Simulation summary

Within r²SCAN+rVV10, BSeF (space group No. 156) is found to have a mean onsite force constant of the boron atoms of 341 N/m, a mean onsite force constant of the selenium atoms of 221 N/m and a mean onsite force constant of the fluorine atoms of 234 N/m. Within DFT-r2SCAN, tricalcium aluminate (space group No. 139) is found to have a mean onsite force constant of the calcium atoms of 136 N/m, a mean onsite force constant of the aluminum atoms of 379 N/m and a mean onsite force constant of the oxygen atoms of 211 N/m. InAlTeO6 (space group No. 163) was studied in DFT-r2SCAN, where its mean onsite force constant of the indium atoms equals 218 N/m, its mean onsite force constant of the aluminum atoms equals 328 N/m, its mean onsite force constant of the tellurium atoms equals 802 N/m and its mean onsite force constant of the oxygen atoms equals 265 N/m. Within DFT-r2SCAN, D8m pentavanadium trisilicide is found to have a mean onsite force constant of the vanadium atoms of 202 N/m and a mean onsite force constant of the silicon atoms of 222 N/m. Cd4Be3Si3O12S (space group No. 218) was studied in DFT-r2SCAN, where its mean onsite force constant of the cadmium atoms equals 140 N/m, its mean onsite force constant of the beryllium atoms equals 254 N/m, its mean onsite force constant of the silicon atoms equals 745 N/m, its mean onsite force constant of the oxygen atoms equals 325 N/m and its mean onsite force constant of the sulfur atoms equals 136 N/m. Within DFT-r2SCAN, CuIrF6 (space group No. 2) is found to have a mean onsite force constant of the copper atoms of 193 N/m, a mean onsite force constant of the iridium atoms of 769 N/m and a mean onsite force constant of the fluorine atoms of 153 N/m. Within r²SCAN+rVV10, IrAsS4 (space group No. 12) is found to have a mean onsite force constant of the iridium atoms of 375 N/m, a mean onsite force constant of the arsenic atoms of 195 N/m and a mean onsite force constant of the sulfur atoms of 167 N/m. Ti6Ga2O (space group No. 225) was studied in DFT-r2SCAN, where its mean onsite force constant of the titanium atoms equals 166 N/m, its mean onsite force constant of the gallium atoms equals 121 N/m and its mean onsite force constant of the oxygen atoms equals 200 N/m. Within DFT-r2SCAN, HfCuGe2 (space group No. 129) is found to have a mean onsite force constant of the hafnium atoms of 162 N/m, a mean onsite force constant of the copper atoms of 103 N/m and a mean onsite force constant of the germanium atoms of 138 N/m. Within r²SCAN+rVV10, NaH6TeO6F (space group No. 146) is found to have a mean onsite force constant of the sodium atoms of 55 N/m, a mean onsite force constant of the hydrogen atoms of 213 N/m, a mean onsite force constant of the tellurium atoms of 839 N/m, a mean onsite force constant of the oxygen atoms of 389 N/m and a mean onsite force constant of the fluorine atoms of 90 N/m. NdAlGe2O7 (space group No. 14) was studied in DFT-r2SCAN, where its mean onsite force constant of the neodymium atoms equals 232 N/m, its mean onsite force constant of the aluminum atoms equals 352 N/m, its mean onsite force constant of the germanium atoms equals 588 N/m and its mean onsite force constant of the oxygen atoms equals 279 N/m. Within DFT-r2SCAN, aluminum sulfide (space group No. 167) is found to have a mean onsite force constant of the aluminum atoms of 139 N/m and a mean onsite force constant of the sulfur atoms of 160 N/m. Cu6SnO8 (space group No. 225) was studied in DFT-r2SCAN, where its mean onsite force constant of the copper atoms equals 248 N/m, its mean onsite force constant of the tin atoms equals 272 N/m and its mean onsite force constant of the oxygen atoms equals 221 N/m. Within DFT-r2SCAN, Mn2AlCr3Se8 (space group No. 166) is found to have a mean onsite force constant of the manganese atoms of 104 N/m, a mean onsite force constant of the aluminum atoms of 112 N/m, a mean onsite force constant of the chromium atoms of 167 N/m and a mean onsite force constant of the selenium atoms of 128 N/m. Sr2TiO(PO4)2 (space group No. 9) was studied in DFT-r2SCAN, where its mean onsite force constant of the strontium atoms equals 103 N/m, its mean onsite force constant of the titanium atoms equals 369 N/m, its mean onsite force constant of the phosphorus atoms equals 992 N/m and its mean onsite force constant of the oxygen atoms equals 317 N/m. Rb2Mn3S4 (space group No. 72) was studied in r²SCAN+rVV10, where its mean onsite force constant of the rubidium atoms equals 30 N/m, its mean onsite force constant of the manganese atoms equals 127 N/m and its mean onsite force constant of the sulfur atoms equals 112 N/m.